Computed values

crystal; symmetry; functional; remark; cell volume per atom [Å³ per atom]
AsCdGeP; R3m; PET-OMAD-S (machine-learned potential); -; 24.2
In₂SSe; P3m1; HSE06+D3; -; 28.5
Cu2HgGeS2Te2; C2; r2SCAN; -; 24.0
NPSc₂; P4/mmm; AM05; -; 14.8
Ag₃La₄Pt₂Zn₃; Fmm2; PET-OMAD-S (machine-learned potential); doubtful: it relaxed to a cell whose proportions differ from the given one's by over 8%; 22.2
WMo3C4; P-6m2; AM05; -; 10.1
CuNiP₂Sr₂; P6̄m2; r²SCAN+rVV10; -; 20.0
AsSeY₂; Pmmn; r2SCAN; -; 24.3
Al4N3As; Pmm2; HSEsol; -; 12.4
Al₃Cu₂Rh; P3̄m1; r²SCAN+SOC; -; 13.0
B₄GaMo; Immm; HSE06; -; 8.9
SrMgPdSi2; I-4m2; LDA; -; 18.8